Within CCSD(T)//ωB97X-D3(BJ), the gas-phase ion-pair formation e⁻ + SiH2(OMe2) → SiH(OMe2)⁺ + H⁻ + e⁻ (remark: not checked against measurements) is found to have a 0 K thermochemical threshold energy of 8.47 eV.
the gas-phase reaction Ge(OiPr)4 → Ge(OiPr)3 + OiPr was studied in PBE0-D3(BJ) (remark: not checked against measurements), where its bond dissociation enthalpy (BDE) at 298 K equals 371.8 kJ mol⁻¹ and its entropy of reaction at 298 K and 1 bar equals 216 J/(mol K).
an IrAl(001)/PbTiO3(001)/IrAl(001) capacitor (P4mm film, Ir-terminated electrodes) under short-circuit boundary conditions (t_FE = 17 cation layers, TiO2-terminated, IrAl (CsCl type) strained to the FE lattice, sharp interfaces, single domain, layer index starting at the interface at the tail of P) was studied in r²SCAN+rVV10 (remark: not checked against measurements; the electrode is strained by up to 8.3%), where its DOS at the Fermi level in cation layer 7 equals 1.6e-05 per eV per cation, its DOS at the Fermi level in cation layer 8 equals 1.2e-05 per eV per cation, its DOS at the Fermi level in cation layer 9 equals 0.00014 per eV per cation, its DOS at the Fermi level in cation layer 10 equals 0.00010 per eV per cation, its DOS at the Fermi level in cation layer 11 equals 0.0055 per eV per cation and its DOS at the Fermi level in cation layer 12 equals 0.00074 per eV per cation.
Within RPBE, interfacial O at coincident Cu(111)/Ru(0001) (A = 0.72 nm² per solute, coincidence lattice of 13:12 surface meshes, azimuthal rotation 16.1°, Ru strained by -2.7% and -2.7%) (remark: not checked against measurements; an idealized interface, with no sites tried inside the Ru) is found to have a min E_seg vs. interstitial solute in bulk Cu (E_seg < 0: segregation favored) of -0.87 eV.
Within DD-PBE0 on HSE06 geometries, the C_O-F_O complex in monoclinic gallium sesquioxide (charge 0, spin 1/2, on the O site with 3 Ga at a mean 1.91 Å and the O site with 3 Ga at a mean 1.87 Å, about C1 symmetry, nucleus: O with 3 Ga at 1.84 to 1.95 Å, 2.81 Å from the atom with the most spin) (remark: this charge is never the stable one) is found to have a ¹⁷O Fermi contact term of -26.9 MHz, an electron–nuclear dipolar coupling constant T for ¹⁷O (A∥ = A_iso + 2T) of -6.29 MHz, a ¹⁷O quadrupole coupling constant of 6.49 MHz and a ∫(ρ↑ − ρ↓) dV over the atom's Voronoi cell of 0.044 electrons.
An O atom (bonded to 1 In, 1 Ga and 1 Zn at 1.83 to 2.06 Å) in amorphous 2:2:1 indium-gallium-zinc oxide (quenched sample no. 3, free of defects) was studied in LAK on r²SCAN geometries (remark: such values missed their lab check; a learned potential made the glass), where its ¹⁷O NMR quadrupolar coupling parameter C_Q equals 5.33 MHz.
Within harmonic transition-state theory on rev-vdW-DF2, CHNH2* → CHNH* + H* on Ir(111) (remark: this method missed its lab check on barriers) is found to have a log10(k_1/s⁻¹), forward step, T = 200 °C of 3.4, a log10(k_1/s⁻¹), forward step, T = 300 °C of 5.2, a log10(k_1/s⁻¹), forward step, T = 400 °C of 6.4 and a base-10 logarithm of the per-site reverse rate constant in s⁻¹ at 300 °C and unit coverages of 4.2.
SiMe2(NMe2)2 adsorbed on amorphous Si2N2O with 1.7 NH2, 3.4 OH and 3.4 NH per nm² (molecularly adsorbed at 0.85 per nm²) was studied in r²SCAN+rVV10 (remark: not checked against measurements; one small patch, and a learned potential made the glass; the surface is metastable, as it has a lower form), where its E_ads (negative for stable adsorption) equals -0.90 eV.